Calculated properties

Task: estimate the r²SCAN+rVV10 result for K₂In₂Se₃ in C2/m, no. 12.
Answer: formation energy relative to the convex hull 0.0 meV atom⁻¹, atomisation energy per atom 3.27 eV atom⁻¹ and density 4.18 g/cm³